Calculated properties

Fe5CoNi4 (P4/m); SevenNet-l3i5 (machine-learned potential) (remark: doubtful: it relaxed to a cell whose proportions differ from the given one's by over 8%); lowest optical phonon frequency at Γ (imaginary shown as negative) 126.7 cm^-1
L12 TiIr3 (Pm-3m), Rh substituting for Ti, 1 in 8; MS-B86bl; D(E) averaged from about 0.4 eV below to about 0.4 eV above EF 0.699 states/eV per atom
In6GaAs6Sb (P1), As_i×, 28 atoms per supercell; N12; calculated highest occupied to lowest unoccupied eigenvalue gap 0.000 eV
(100)-oriented RuNiCuAl2 surface (I4mm), d_slab = 8.9 Å; PBEsol; D(E) averaged from about 0.2 eV below to about 0.2 eV above EF 0.545 states/eV per atom
VSnO4 (Cmmm); PBEsol+U; magnetization M 0.17 μ_B/atom
(100)-oriented Hf6CN5 surface (C2/m), d_slab = 20.3 Å; MACE-MPA-0 (machine-learned potential); surface energy σ 1.27 J/m²
Ba2ZnNAs (P21/m), As_i×, 30 atoms per supercell; HSE06; calculated widest band gap in the vicinity of the Fermi level 1.280 eV; calculated highest occupied to lowest unoccupied eigenvalue gap 0.000 eV
(100)-oriented TaRuRhGa surface (I-4m2), d_slab = 8.2 Å; AM05 (remark: doubtful: it includes the strain energy of another functional's geometry); surface energy σ 2.72 J/m²
CrIr3 (Pm-3m), Ag_Cr, substitution level 1/8; r2SCAN; D(E) averaged from about 0.4 eV below to about 0.4 eV above EF 0.765 states/eV per atom; spin polarisation of the electronic states near the Fermi level 23.54 %; total magnetic moment per cell 8.169 Bohr magnetons; maximum site-projected spin moment 2.431 Bohr magnetons
CsGdS2 (R-3m), Rb_Cs, substitution level 1/7; optPBE-vdW; total magnetic moment per cell 49 Bohr magnetons; maximum site-projected spin moment 6.757 Bohr magnetons
(101)-oriented W4Rh5Zn surface (P4/mmm), d_slab = 8.2 Å; HSEsol (remark: doubtful: it includes the strain energy of another functional's geometry); surface energy σ 3.33 J/m²
Hf4AlC2Se (P-6m2), (11-20) surface, 6.6 Å film; MACE-MPA-0 (machine-learned potential); surface energy σ 1.83 J/m²